{"compound": "tetragonal Sc2MoRh9", "space_group": "No. 123", "method": "r2SCAN", "number of 3d electrons per scandium atom in filled states": 1.8, "Sc 3d-band center vs. EF (occupied states) [eV]": -2.45, "number of 4d electrons per molybdenum atom in filled states": 5.0, "Mo 4d-band center vs. EF (occupied states) [eV]": -3.35, "number of 4d electrons per rhodium atom in filled states": 8.2, "Rh 4d-band center vs. EF (occupied states) [eV]": -2.72}
{"compound": "triclinic Sb4O2S3", "space_group": "No. 2", "method": "r2SCAN+rVV10", "number of 5s electrons per antimony atom in filled states": 1.7, "normalized first moment of the occupied Sb 5s projected density of states about the VBM [eV]": -8.31, "number of 5p electrons per antimony atom in filled states": 2.0, "normalized first moment of the occupied Sb 5p projected density of states about the VBM [eV]": -3.89, "number of 2p electrons per oxygen atom in filled states": 5.0, "normalized first moment of the occupied O 2p projected density of states about the VBM [eV]": -4.78}